DFT results

A C atom (bonded to 2 H and 2 C; one of 2 alike) of intact adsorbed BuOH on Mo(110)-(2×1) with 0.5 ML of O in threefold hollow sites (θ = 0.89 nm⁻²) was studied in r2SCAN ΔSCF on r2SCAN+rVV10 geometries (remark: its lab check passed, but had no case like this; the hole is probably overscreened in this small cell), where its core-level C 1s binding energy (from the Fermi level, calibrated to one measured line) equals 285.11 eV.
cluster of 2 In atoms on Si(111) terminated by a single H on each top Si atom was studied in r2SCAN+rVV10 (remark: this method missed its lab check; reactions weren't searched for, so a lower one may exist), where its energy of a form that breaks surface bonds, relative to the lowest intact form equals -0.87 eV.
A Cu_i center in wurtzite ZnO [No. 186] (direction-averaged, q = +1, n_def = 1e20 cm⁻³, carrier-phonon scattering not included) was studied in r2SCAN + T-matrix and Boltzmann transport (remark: this method missed its lab check on dopants that give free carriers; the defect's scattering is probably a little low), where its lattice thermal conductivity at 200 K equals 37.9 W/(m K), its lattice thermal conductivity at 400 K equals 20.9 W/(m K) and its lattice thermal conductivity at 600 K equals 14.2 W/(m K).
Within ωB97X-D3(BJ), gaseous MnBr(CO)⁻ (quartet, anion of: bromo(carbonyl)manganese) (remark: the ion may have a lower form) is found to have a Mn-Br distance of 2.428 Å, a Mn-C distance of 1.788 Å and a Br-Mn-C angle of 180 degrees.
the aqueous cleavage of the In-O bond of In(OH)2(H2O)-OSn(OH)3 (a cluster model of an oxide of In, Ga, Zn or Sn, such as IGZO or ITO) by HF (3 further explicit waters, etchant at 1 mol/L, a path on which the metal first binds the new group) was studied in ωB97M-V/SMD//B3LYP-D4 (remark: this method missed its lab check; the metal has fewer neighbors than in many solids, so may react far more easily than its film; the metal may hold too few waters; ωB97M-V's barriers on metals are below measured ones; forms with a further bridge, which can be much lower, were left out), where its Gibbs energy barrier at 25 °C (largest rise from the reactants or any minimum reached first) equals 49.4 kJ/mol and its log10 of the Eyring rate per bond in s⁻¹ (25 °C, 1 mol/L of etchant) equals 4.1.
Within scalar-relativistic r2SCAN, the silicon–chlorine neutral-atom pair in isolation (most stable electronic state found, plus sign indicates excess positive charge on the Cl side) is found to have a dipole moment (0.9 Å apart) of 3.81 D, a dipole moment (1 Å apart) of 3.61 D, a dipole moment (1.1 Å apart) of 3.46 D, a dipole moment (1.2 Å apart) of 3.29 D, a dipole moment (1.3 Å apart) of 3.05 D and a dipole moment (1.4 Å apart) of 2.75 D.
Within r2SCAN + SOC + Boltzmann transport with a constant relaxation time, Pd5CdP [No. 123] (r2SCAN-relaxed structure) (remark: the same calculation in r2SCAN missed its lab check on Hall coefficients for a constant mean free path; the mean Hall coefficient's sign depends on the scattering that is assumed) is found to have an ordinary weak-field Hall coefficient at 295 K (negative if electron-like) (field along a) of 0.742 ×10⁻¹⁰ m³/C, an ordinary weak-field Hall coefficient at 295 K (negative if electron-like) (field along c) of -2.40 ×10⁻¹⁰ m³/C and an ordinary weak-field Hall coefficient at 295 K (negative if electron-like) (averaged over directions) of -0.305 ×10⁻¹⁰ m³/C.
Within HSE06 + Boltzmann transport with a constant mean free path, Heusler YAu2In (r2SCAN-relaxed structure) (remark: not checked against measurements) is found to have a transverse orbital magnetoresistance Δρ/ρ (averaged over three axes, with field times mean free path at 100 T nm) of 1.5 %, a transverse orbital magnetoresistance Δρ/ρ (averaged over three axes, with field times mean free path at 1000 T nm) of 47 %, a longitudinal orbital magnetoresistance Δρ/ρ (averaged over three axes, with field times mean free path at 100 T nm) of 1.0 % and a longitudinal orbital magnetoresistance Δρ/ρ (averaged over three axes, with field times mean free path at 1000 T nm) of 16 %.
Within r2SCAN+rVV10, one Sn atom on a free-standing pristine WS2 monolayer with the trigonal prismatic 1H structure (at the relaxed adatom position) is found to have a Bader charge of Sn of 0.27 e, a Hirshfeld moment of Sn of 1.40 μB, a net spin moment of 2 μB and a shortest Sn-S distance of 2.57 Å.
Within transition-state theory on optB88-vdW//r2SCAN+rVV10, the reaction Hf(NEtMe)4 → HfC12H32N4(H)* (in which the surface's O-H bond parts, with what it took from the surface in brackets; Hf(NEtMe)4 = tetrakis(ethylmethylamido)hafnium) at a full inhibitor layer of butanethiol (bound by BuSH + OH* → C4H9S* + H2O; 3.3 per nm²) on a-HfO2 with a surface OH coverage of 6.7 per nm² (cell footprint 1.19 nm², gas pressure set to 10 Pa) (remark: not checked against measurements; from a constrained structure, not a true saddle; one patch of a glass that a learned potential made; the product can fall back, so it assumes a further step that takes 1 s; the top may be a constrained point on the way into the layer; with estimated vibrations) is found to have a log10 of the net rate per site in s⁻¹, ignoring competing reactions (150 °C) of -1.2, a log10 of the net rate per site in s⁻¹, ignoring competing reactions (250 °C) of -4.1 and a log10 of the net rate per site in s⁻¹, ignoring competing reactions (350 °C) of -6.7.
An O atom (neighbours In at 2.13 Å (which has 5 O), In at 2.14 Å (5 O), In at 2.21 Å (6 O), In at 2.24 Å (6 O); 3.0 Å from the defect) at interstitial H (charge -1; as H on metal; nearest metals In at 2.0 Å, In at 2.0 Å, Zn at 2.4 Å, Zn at 2.8 Å and In at 3.6 Å) in amorphous In-Ga-Zn-O (In:Ga:Zn = 5:1:3) was studied in HSE06 on r2SCAN geometries (remark: such values missed their lab check; a learned potential made the glass; usually not the lowest form at this charge), where its quadrupole coupling C_Q of ¹⁷O equals 2.09 MHz and its field-gradient asymmetry η equals 0.23.
An O atom (bonded to 3 In and 1 Ga; 3.48 Å from the defect) at an O vacancy (charge 0; the missing O was bonded to 1 In, 1 Ga and 1 Zn; nearest metals Zn at 1.7 Å, Ga at 1.7 Å, In at 2.5 Å, Ga at 2.6 Å and In at 2.9 Å) in amorphous InGaZnO4 was studied in r2SCAN (remark: such values missed their lab check; a learned potential made the glass; includes a lasting rearrangement of the glass; the sign means little, as η is near 1), where its quadrupole coupling C_Q of ¹⁷O equals -2.40 MHz and its field-gradient asymmetry η equals 0.92.